Simulation summary

Within r2SCAN on r2SCAN+rVV10 geometries, a surface O atom (bonded to Si, and to Hf of the adsorbate; 0.3 Å below the adsorbate-free surface's top heavy atom) beside the adsorbed product of the step O-Hf(NEtMe)3* + iPrOH → O-Hf(NEtMe)2(OiPr)* + HNEtMe (earlier: Hf(NEtMe)4 binds at O-H and loses NEtMe as HNEtMe) on α-cristobalite SiO2(101) surface with 4.9 single silanol groups per nm² (adsorbate coverage of 0.61 per nm²) (remark: the product may have lower forms) is found to have a ground-state Bader charge of O of -1.49 e and an atoms-in-molecules (AIM) charge on O with the core vacancy present and its charge counted of -0.84 e.

Within RPBE-D3//r2SCAN+rVV10, C2H6 adsorbed on fluorinated rutile TiO2(110), with 5.2 terminal F and 5.2 bridging F per nm² (coverage 0.87 per nm², intact) (remark: not checked against measurements; depends on the slab's thickness; the surface is metastable, as it has a lower form) is found to have an adsorbate binding energy Eb (more negative = stronger binding) of -0.22 eV.

A Zn atom (neighbours O at 1.95, 2.02, 2.03 and 2.06 Å; nearest metal Zn at 3.02 Å; 4.21 Å from the defect) at an O vacancy (charge +1; the missing O was bonded to 1 Ga and 2 Zn; nearest metals Ga at 1.8 Å, Zn at 2.1 Å, Zn at 2.3 Å, Zn at 3.2 Å and Ga at 3.4 Å) in amorphous ternary oxide containing gallium and zinc in a mole ratio of 1 to 2 was studied in LAK on r2SCAN geometries (remark: not checked against measurements; a learned potential made the glass; it may ionize in a larger cell; the isotropic part lacks core polarization; this form is never the stable one in HSE06), where its zinc-67 isotropic hyperfine constant equals 34.0 MHz, its principal value of A(⁶⁷Zn) with the smallest magnitude equals 33.1 MHz, its principal ⁶⁷Zn HFCC (middle in magnitude) equals 33.5 MHz and its principal ⁶⁷Zn hyperfine coupling constant of largest magnitude equals 35.4 MHz.

Within DLPNO-CCSD(T)/CBS//B3LYP-D4 plus ωB97M-V/SMD solvation, cleavage of the Si–O bond by the oxygen atom of NH2OH in a Si(OH)2F-OSiH3 cluster representing SiO2 in water (3 additional explicit H₂O, etchant at 1 mol L⁻¹, associative reaction path) (remark: this method missed its lab check) is found to have a free energy of the product complex with respect to the isolated reactants at 25 °C of 26.4 kJ/mol.

Within r2SCAN on r2SCAN+rVV10 geometries, a surface W atom (bonded to 10 W, and to C and Co of the adsorbate; level with the adsorbate-free surface's top heavy atom) beside the adsorbed product of the step CoCp(CO)2 → Co(C5H5)(CO)* + CO* on pristine W(110) (adsorbate coverage of 0.88 per nm²) (remark: the product may have lower forms) is found to have a ground-state Bader charge of W of 0.25 e and an atoms-in-molecules (AIM) charge on W with the core vacancy present and its charge counted of -0.35 e.

Within rev-vdW-DF2, AlCl3 on the (110) surface of molybdenum (remark: this method missed its lab check on binding energies; some starts fell apart, so it may be short-lived) is found to have a ΔG of adsorption at 200 °C and a pressure of 10 Pa, harmonic adsorbate model of -1.22 eV, a ΔG of adsorption at 300 °C and a pressure of 10 Pa, harmonic adsorbate model of -0.97 eV and a ΔG of adsorption at 400 °C and a pressure of 10 Pa, harmonic adsorbate model of -0.73 eV.

An In atom (bonded to 4 O at 2.03 to 2.10 Å) in amorphous indium gallium zinc oxide with an atomic ratio of In:Ga:Zn = 10:1:1 (pristine, quenched model 3) was studied in r2SCAN with semicore states (remark: such values missed their lab check, which had only other elements; a learned potential made the glass), where its ¹¹⁵In NQCC (C_Q) equals 116 MHz.

A Zn atom (bonded to 4 O; 3.24 Å from the defect) at interstitial H (charge +1; as a hydroxyl; nearest metals Ga at 2.3 Å, Zn at 2.4 Å, Zn at 2.5 Å, Ga at 2.6 Å and Zn at 3.2 Å) in amorphous InGaZnO4 (cooled at 3 K/ps) was studied in LAK on r2SCAN geometries (remark: such values missed their lab check; a learned potential made the glass), where its zinc-67 quadrupolar coupling C_Q equals 15.4 MHz.

an unsupported ultrathin film of alpha-phase Ga2O3 (corundum, R-3c) consisting of 4 cation layers parallel to (11-20) (indices in the a, b, c = 5.0, 5.0, 13.4 Å setting, adsorbate-free) was studied in r2SCAN+rVV10 (remark: not checked against measurements; it may have no barrier to the lower form; only metastable), where its surface stress σs parallel to the 5.33 Å side of the cell (+ tensile, − compressive) equals 0.97 N/m, its surface stress σs perpendicular to the 5.33 Å cell vector (negative if compressive) equals 3.37 N/m and its absolute off-diagonal component of the surface stress tensor, with one axis along the 5.33 Å cell edge equals 1.28 N/m.

Within harmonic transition-state theory on optB88-vdW//rev-vdW-DF2, the reaction RuCp2* → Ru(Cp)* + (Cp)* on Ru(0001) precovered with 10.1 H per nm² (1.59 nm² cell) (remark: the same calculation in rev-vdW-DF2 missed its lab check on clean surfaces' barriers; the search may have missed a lower arrangement of the layer; DFT didn't follow the whole path; may be too fast, as any rise to the separated fragments isn't counted) is found to have a log10(kf/s⁻¹) at 200 °C of -1.7, a log10(kf/s⁻¹) at 300 °C of 0.7, a log10(kf/s⁻¹) at 400 °C of 2.5 and a log10 of the probability of reaction per impinging gas molecule at 300 °C, provided the layer does not block it of -7.9.

Within r2SCAN+rVV10, butanethiol adsorbed on Si(110) slab with one H adsorbed on each Si atom of the top layer (supercell area of 1.25 nm²) (remark: not checked against measurements) is found to have a non-dissociative adsorption energy (negative if bound) of -0.38 eV.

Experimentally, SiC (4H, P63mc) has a defect level below the conduction band of 0.13 eV (for Ti, donor). A Ti substitutional on C in β-SiC was studied in G₀W₀@r2SCAN + r2SCAN relaxation energies (remark: less sure for a partly filled d or f shell; a lower state may be missing; not converged with the cell's size; not checked against measurements), where its trap level Et − Ev (1+/2+) equals 1.78 eV and its trap level Et − Ev (0/1+) equals 2.18 eV.

an isolated pair of neutral Ca and La atoms (lowest electronic state found, spin-unrestricted) was studied in scalar-relativistic CCSD(T) (remark: unlike r2SCAN's), where its net number of unpaired electrons at 0.4 Å equals 3, its net number of unpaired electrons at 0.45 Å equals 3, its net number of unpaired electrons at 2 Å equals 1 and its net number of unpaired electrons at 2.6 Å equals 1.

(cyclopentadienyl)tris(dimethylamido)hafnium adsorbed on a full inhibitor layer of butanethiol (bound by BuSH + OH* → C4H9S* + H2O; 3.3 per nm²), less one molecule per cell, on amorphous HfO2 with 6.7 OH/nm² (supercell area of 1.19 nm²) was studied in rev-vdW-DF2//r2SCAN+rVV10 (remark: not checked against measurements; one patch of a glass that a learned potential made), where its non-dissociative adsorption energy (negative if bound) equals -0.75 eV.

Within HSE06 on r2SCAN geometries, a Zn atom (bonded to 4 O; 3.13 Å from the defect) at interstitial H (charge -1; as H on metal; nearest metals Zn at 1.7 Å, In at 2.0 Å, In at 2.6 Å, Zn at 3.0 Å and Ga at 3.1 Å) in amorphous indium gallium zinc oxide with an atomic ratio of In:Ga:Zn = 5:1:6 (remark: such values missed their lab check; a learned potential made the glass; usually not the lowest form at this charge) is found to have a zinc-67 quadrupolar coupling C_Q of 32.2 MHz.

polar o-Hf0.75Zr0.25O2 with 6.25% of the cations replaced by Sr and 3.12% of the O sites left vacant as compensation (fully relaxed, single Hf23Zr7Sr2O62 SQS) was studied in r2SCAN+rVV10, where its mean qB(Sr) equals 1.59 e, its mean qB(Hf) equals 2.72 e, its mean qB(Zr) equals 2.67 e and its mean qB(O) equals -1.36 e.

Within ωB97M-V/SMD//B3LYP-D4, the second transition state in the aqueous cleavage of the Si-O bond of Si(OH)3-OSiH3 (a cluster model of SiO2) by water (helped by ethylenediamine) (3 further explicit waters, etchant at 1 mol/L, associative path; at this point: Si-O breaks) is found to have a Si–O(leaving group) Wiberg bond index of 0.26, an intrinsic atomic orbital (IAO) charge on the Si center of 1.87 e and an IAO-derived partial atomic charge on the O being displaced of -1.03 e.

amorphous indium gallium zinc oxide (In:Ga:Zn = 3:1:1 in atomic ratio) with interstitial oxygen (charge -2, as an oxide ion, with O bonded to Ga at 1.98 Å, Zn at 2.16 Å, In at 2.19 Å, In at 2.29 Å) was studied in r²SCAN (remark: a learned potential made the glass), where its highest harmonic vibrational frequency of the defect atoms (host fixed) equals 462 cm^-1 and its atoms-in-molecules (AIM) charge on that oxygen atom equals -1.29 e.

Within LC-ωPBE-D3(BJ)/SMD//B3LYP-D4, Si–O bond cleavage in Si(OH)F2-OSiH3 (a cluster model of SiO2) by F⁻ in aqueous solution (1 further explicit water, etchant at 1 mol/L, associative path) (remark: this method missed its lab check; the change with temperature is unreliable; with so few waters the separated reactants lie too high, so the etchant seems too reactive) is found to have a common logarithm of the transition-state theory (TST) rate per bond per second in 1 molar etchant at 80 °C of 0.4.

Within ωB97M-V/SMD//B3LYP-D4, the first transition state in the aqueous cleavage of the Zn-O bond of Zn(OH)(H2O)2-OZn(OH)(H2O)2 (a cluster model of an oxide of In, Ga, Zn or Sn, such as IGZO or ITO) by HCl (3 further explicit waters, etchant at 1 mol/L, its parts already together, a path on which the metal first binds the new group; at this point: Zn-Cl forms and Zn-O breaks) is found to have a Zn–O(leaving group) Wiberg bond index of 0.17, an intrinsic atomic orbital (IAO) charge on the Zn center of 1.54 e, an IAO-derived partial atomic charge on the O being displaced of -1.10 e and a Zn-Cl WBO (bond being formed) of 0.07.

Fe3C-type Pd3Si was studied in r2SCAN+rVV10//rev-vdW-DF2 (remark: not checked against measurements; counts from a falsely ferromagnetic state of an element), where its harmonic formation free energy at 200 °C equals -0.617 eV/atom, its harmonic formation free energy at 300 °C equals -0.619 eV/atom and its harmonic formation free energy at 400 °C equals -0.620 eV/atom.

Within r2SCAN+rVV10, a surface Al atom (bonded to 2 Al, and to C, N and Si of the adsorbate; 2.1 Å above the adsorbate-free surface's top heavy atom) beside the adsorbed product of the step SiMe3* → SiMe2* + Me* (earlier: SiMe3(NMe2) dissociates at its bond to NMe2) on pristine Al(111) (adsorbate coverage of 0.91 per nm²) (remark: the product may have lower forms) is found to have a shortest Al-Al bond distance of 2.76 Å, an Al-Al bond length (max) of 3.02 Å, a d(Al–C_ads) of 1.98 Å, a d(Al–N_ads) of 2.00 Å and a d(Al–Si_ads) of 2.50 Å.

Cl on O's site in amorphous In-Ga-Zn oxide (In:Ga:Zn = 3:2:1) (at an O site originally bonded to Ga at 1.97 Å, In at 2.12 Å, In at 2.19 Å, In at 2.22 Å) was studied in HSE06 (relaxed in HSE06) (remark: a learned potential made the glass; not checked against measurements; one site in one model), where its reaction energy for filling the oxygen vacancy with ½Cl2 (charge state 0 → +1, Fermi level at the CBM, negative if favorable) equals -1.55 eV and its reaction energy for filling the oxygen vacancy with ½Cl2 (charge state +2 → +1, Fermi level at the CBM, negative if favorable) equals -1.50 eV.

an interstitial H2 molecule in amorphous In-Ga-Zn oxide (In:Ga:Zn = 1:2:1) (mean over sites beside voids) was studied in DD-PBE0 + transition-state theory with r2SCAN prefactors (remark: a learned potential made the glass; not checked against measurements), where its lg of the lowest-barrier H2 hop rate in s⁻¹ at 100 °C and charge 0 equals -0.9, its lg of the lowest-barrier H2 hop rate in s⁻¹ at 250 °C and charge 0 equals 2.9 and its lg of the lowest-barrier H2 hop rate in s⁻¹ at 400 °C and charge 0 equals 5.0.